Calculated properties

| crystal | space group | theory | computed maximum gap around the Fermi energy [eV] | computed energy of the lowest unoccupied state relative to the highest occupied state [eV] |
|---|---|---|---|---|
| In3AlAs2Sb2 | Cm | HSE06 hybrid DFT | 0.345 | 0.345 |